According to PBEsol ΔSCF on HSE06 geometries, a Si atom (bonded to 1 O at 1.65 Å, 1 Cl at 2.08 Å and 2 Si at 2.29 to 2.31 Å; bonded to the added Cl; 0.8 Å into the Si from the Si/SiO2 interface at the channel's upper face) at a Si dangling bond (backed by two Si and one O) with added Cl (charge 0; 0.2 Å into the Si from the Si/SiO2 interface at the channel's upper face) in a stack of (001) silicon with HfO2 over an interlayer of SiO2 (remark: atoms' shifts narrowly missed their lab check; one small model of the interface; the frozen core made Si's shifts 12% too large in test molecules) has a Si 2p CLS vs. the average BE inside defect-free Si of 1.52 eV, a Si 2p ΔBE (initial-state part, ref. mean BE inside the Si without the defect) of 0.97 eV and a ΔBE(Si 2p), final-state term, w.r.t. mean line inside defect-free Si of 0.55 eV.
At the rev-vdW-DF2 level, NH3* → NH2* + H* on the Si-terminated TaSi2(10-12) surface (remark: not checked against measurements) shows a surface reaction energy ΔE, each adsorbate in its own cell of -0.70 eV.
According to r²SCAN-D4//ωB97X-D3(BJ), the gas-phase ion-pair formation e⁻ + Ti(NHMe)4 → Ti(NHMe)3⁺ + NHMe⁻ + e⁻ (remark: not checked against measurements) has a minimum energy thermochemically required for the reaction at 0 K of 8.83 eV.
At the r²SCAN-D4/SMD//B3LYP-D4 level, the aqueous cleavage of the Ti-N bond of Ti(OH)3-NHTi(OH)3 (a cluster model of the oxidised surface of a nitride of Ti) by two HF (3 further explicit waters, etchant at 1 mol/L, its parts already together, a path on which the metal first binds the new group) (remark: this method missed its lab check; rough, as its top isn't a saddle; the metal has fewer neighbors than in many solids, so may react far more easily than its film; the metal may hold too few waters; ωB97M-V's barriers on metals are below measured ones; forms with a further bridge, which can be much lower, were left out) shows a ΔG‡(25 °C, largest rise from reactants or any earlier minimum) of 37.2 kJ mol⁻¹ and a log10 of the per-bond transition state theory rate in s⁻¹ at 25 °C with 1 M preformed etchant complex of 6.3.
At the r²SCAN+rVV10//rev-vdW-DF2 level, an atomic H overlayer on CsCl-type RuSi(110) terminated by both Ru and Si (A = 0.97 nm²) (remark: not checked against measurements) shows an E_f per adsorbate at 1.0 nm⁻² (average, referenced to H2(g)) of -0.28 eV, an E_f per adsorbate at 4.1 nm⁻² (average, referenced to H2(g)) of -0.35 eV, an E_f per adsorbate at 6.2 nm⁻² (average, referenced to H2(g)) of -0.26 eV, an E_f per adsorbate at 8.2 nm⁻² (average, referenced to H2(g)) of -0.24 eV, an E_f per adsorbate at 10.3 nm⁻² (average, referenced to H2(g)) of -0.24 eV and an E_f per adsorbate at 12.3 nm⁻² (average, referenced to H2(g)) of -0.24 eV.
At the r2SCAN level, an O atom (bonded to 3 Ga; 3.14 Å from the defect) at an O vacancy holding two H (charge 0; as two H on metals; the missing O was bonded to 3 Ga; nearest metals Ga at 1.8 Å, Ga at 1.8 Å, Ga at 2.5 Å, Ga at 3.1 Å and Ga at 3.5 Å) in amorphous Ga2O3 (a-Ga2O3) (remark: not checked against measurements; a learned potential made the glass; with the core hole its sign may differ) shows an initial-state contribution to the O 1s binding energy shift from the average over O atoms in the defect-free film of 0.24 eV and an O 1s binding energy shift in the initial-state approximation, relative to the same atom without the defect of -0.01 eV.
According to r²SCAN+rVV10, Mo(110) has an εd − EF of surface-layer Mo of -0.22 eV.
According to r2SCAN, an extra Bi atom in organosilicate glass (SiCOH) with one methyl group to each Si (charge 0, mean over cells' lowest sites) (remark: the glass is a bond-switching model) has a Bader effective charge of Bi, positive for electron loss of 0.27 e and a net magnetic moment (spin) of 1.7 μB.
At the r²SCAN-D4/SMD//B3LYP-D4 level, Si–N bond cleavage in Si(NH2)3-NHSi(CH3)3 (a cluster model of SiCN) by H3PO4 in aqueous solution (associative pathway, 3 additional explicit waters, etchant concentration 1 mol/L) (remark: this method missed its lab check) shows a free energy of the seventh intermediate, an adduct, with respect to the isolated reactants at 25 °C of -110.9 kJ mol⁻¹, a Gibbs energy of the eighth transition state relative to the separated reactants (H transfer, 25 °C) of -74.4 kJ/mol, a Gibbs energy of the eighth intermediate relative to the separated reactants (adduct, 25 °C) of -84.4 kJ/mol, a Gibbs energy of the ninth transition state relative to the separated reactants (Si-N breaks, 25 °C) of -64.7 kJ/mol and a ΔG(separated reactants → product complex) at 25 °C of -128.7 kJ mol⁻¹.
At the rev-vdW-DF2 level, SiH3 adsorbed on Rh(211) (remark: a bond is so stretched that an adsorbate may be little more than its pieces; some starts fell apart, so it may be short-lived) shows a nearest surface Rh distance from adsorbate Si of 2.30 angstrom, a nearest surface Rh distance from adsorbate H of 1.65 angstrom and a Si–H bond length in the adsorbate of 1.49 angstrom.
According to HSE06 (relaxed in HSE06), nitrogen incorporated in place of oxygen in the amorphous InGaZnO4 network (parent site O, CN = 3: Ga (1.89 Å), Zn (2.02 Å), In (2.18 Å)) (remark: a learned potential made the glass; not checked against measurements, and a related check on crystals missed; one site in one model) has a U_eff of 0.42 eV.
According to HSE06//r²SCAN+rVV10, the reaction O(surface) + 2 HF(g) → 2 F(surface) + H2O(g) on initially bare amorphous Al2O3, after replacing 2.7 O per nm² by 2 F each (1.11 nm² cell) (remark: not checked against measurements; a rebuilt layer, which a real surface needn't reach; one patch of a glass that a learned potential made; the slab may be too thin) has a cumulative average reaction energy up to this coverage, starting from zero of -2.31 eV and an average ΔE of reaction over the coverage range from 0.9 per nm² to the present coverage of -2.01 eV.